Simulation summary

crystal	symmetry	system	theory	average electron effective mass [m₀]	experimental value
cubic barium titanium oxide	Pm-3m	-1% [111] uniaxial strain	PBEsol	0.56	unstrained BaTiO3 (phase not stated): electron mass 10 m_e (smallest effective mass, slightly oxygen-deficient)
ZnCdP2S6	-	isolated sheet, strained -1% along both in-plane axes	PBE	0.26	-
h-boron nitride	-	+1% (0001) biaxial strain	rev-vdW-DF2	0.52	-
trigonal ScInAl2As4	P3m1	-	PBEsol	0.90	-